Calculated properties

According to r2SCAN+rVV10, the reaction Hf(NMe2)4 → C8H23HfN4* + H* (by C-H scission; Hf(NMe2)4 = tetrakis(dimethylamido)hafnium) at a full inhibitor layer of (dimethylamino)trimethylsilane (bound by SiMe3(NMe2) → SiC5H14N* + ½ H2; 2.0 per nm²) on Co (0001), bare (in-plane cell area 1.47 nm²) (remark: an unconfirmed saddle; the inhibitors move aside, over an unknown barrier) has a net Bader charge of the reacting Co atom at the TS of 0.12 e, a net Bader charge of the reacting C atom at the TS of 0.24 e and a net Bader charge of the reacting H atom at the TS of -0.22 e.